Simulation summary

compound	case	functional	calculated largest spacing between adjacent energy levels near the Fermi level [eV]	calculated electronic gap between occupied and empty levels [eV]	net spin magnetic moment per cell [μ_B]	maximum site-projected spin moment [μ_B]	measured
pyrochlore Ca2Nb2O7	substitutional Si on the Nb site (Si_Nb), 1 in 8	hybrid DFT (HSE06)	3.077	0.000	1	0.209	undoped Ca2Nb2O7 (phase not stated): band gap = 4.3 eV (powder)